Simulation summary

crystal  space group  method  mean atoms-in-molecules (AIM) basin volume for V [Å³]  mean atoms-in-molecules (AIM) basin volume for W [Å³]  mean atoms-in-molecules (AIM) basin volume for Mo [Å³]
orthorhombic V-W-Mo compound V4W3Mo  Pmmm, orthorhombic  r2SCAN  10.3  18.8  17.4